1. calcio-olivine (Ca2SiO4): an estimate of Eu²⁺'s light (r2SCAN+U ΔSCF and a learned potential's force constants, scaled to measurement) estimated photon energy of the 5d–4f luminescence of divalent europium 1.35 eV
2. RbKGeF6 (space group F-43m): an estimate of Eu²⁺'s light (r2SCAN+U ΔSCF and a learned potential's force constants, scaled to measurement) estimated photon energy of the 5d–4f luminescence of divalent europium 3.75 eV